DFT results

formula  space group  method  remark  HSE06 mean altermagnetic band splitting [eV]
Sr₂Co₂O₅  Pm  a test of r2SCAN+U's magnetic order (no splitting calculated)  -  0.000
Fe₂(AsO₄)Cl  I4₁/a  a study of an altermagnet's splitting in HSE06 (with r2SCAN+U's k-mesh correction)  from a coarse k-mesh  0.213
Y2CoRuO6  P21/c  a test of r2SCAN's magnetic order (no splitting calculated)  -  0.000
ZnMnF₄  I4₁md  a study of an altermagnet's splitting in HSE06 (with r2SCAN+U+rVV10's k-mesh correction)  -  0.064
BaNbS3  P63/mmc  a test of r2SCAN+rVV10's magnetic order (no splitting calculated)  -  0.000
La₂NiRuO₆  P2₁/c  a test of r2SCAN+U's magnetic order (no splitting calculated)  -  0.000
tetragonal spinel iron chromite  -  a test of r2SCAN+U's magnetic order (no splitting calculated)  -  0.000
Ca5Mn2AgBi5  C2  a study of an altermagnet's splitting in HSE06 (with r2SCAN+rVV10's k-mesh correction)  -  0.031
FeVCl2F4  P42nm  a test of r2SCAN+U's magnetic order (no splitting calculated)  -  0.000
CuCrO(PO₄)  C2/c  a test of r2SCAN+U's magnetic order (no splitting calculated)  -  0.000
MnBrCl  P21212  a study of an altermagnet's splitting in HSE06 (with r2SCAN+U+rVV10's k-mesh correction)  from a coarse k-mesh  0.068
CrTeO₃  Pnma  a test of r2SCAN+U's magnetic order (no splitting calculated)  -  0.000
LiLa₃MnSb₄  I2₁2₁2₁  a test of r2SCAN's magnetic order (no splitting calculated)  -  0.000
Mn3SeS2  Imm2  a test of r2SCAN's magnetic order (no splitting calculated)  -  0.000
NaCrF₄  P2₁/c  a study of an altermagnet's splitting in HSE06 (with r2SCAN's k-mesh correction)  -  0.006
BeFeF₅  C2/c  a test of r2SCAN+U's magnetic order (no splitting calculated)  -  0.000